DFT results

crystal  space group  method  BaLaNSe–SrLaNSe mixing energy (Pca21 endmembers as reference) [meV per atom]
Ba3SrLa4N4Se4  P1  GGA-PBEsol  8.481